Task: estimate the DFT (PBE) result for Ir₄La₃Si₃ (space group Cmcm, orthorhombic).
Answer: volume 20.7 Å^3/atom